Simulation summary

Crystal	System	Method	Remark	Result
oxidation of the Ge–Si bond in Ge(SiH$_3$)(OH)$_2$-SiH$_3$ (a cluster model of SiGe) by aqueous H$_2$O$_2$ in the presence of HF	microsolvated by 3 additional waters, 1 M etchant with its components preassociated, oxidation via a stepwise route	LC-ωPBE-D3(BJ)/SMD//B3LYP-D4	this method missed its lab check; no saddle was found, so a constrained structure stands in for it	free energy ΔG at 25 °C of transition state 4 (formation of the Si-O bond) relative to the free reactants 49.1 kJ mol⁻¹
reaction SiH$_2$(OH)-Si(OH)$_3$ + HF$_2$⁻ (Si-Si cleavage, aqueous, Si cluster model)	3 added explicit waters, c(etchant) = 1 mol/L, along the associative path	r2SCAN-D4/SMD//B3LYP-D4	this method missed its lab check; in ωB97M-V/SMD it lies below a neighboring minimum, so is no barrier from that side	fourth transition-state free energy with respect to infinitely separated reactants (hydrogen transfer, 25 °C) 57.0 kJ mol⁻¹
aqueous cleavage of the Si-O bond of SiF3-OSi(CH3)3 (a cluster model of a silylated oxide or low-k film) by H3PO4	3 added explicit waters, c(etchant) = 1 mol/L, along the associative path	PBE0-D3(BJ)/SMD//B3LYP-D4	this method missed its lab check	fourth transition-state free energy with respect to infinitely separated reactants (silicon–oxygen bond cleavage, 25 °C) 55.6 kJ mol⁻¹; Gibbs energy ΔG of the post-reactive complex relative to the reactants at infinite separation (25 °C) 34.8 kJ mol⁻¹
scission of the Si-N bond of SiF$_3$-N(SiH$_3$)$_2$ (a Si3N4 model cluster) by H$_2$F$_3$⁻ in aqueous solution	3 added explicit waters, c(etchant) = 1 mol/L, along the associative path	r2SCAN-D4/SMD//B3LYP-D4	this method missed its lab check; no saddle was found, so a constrained structure stands in for it	fourth transition-state free energy with respect to infinitely separated reactants (silicon–nitrogen bond cleavage, 25 °C) -59.0 kJ mol⁻¹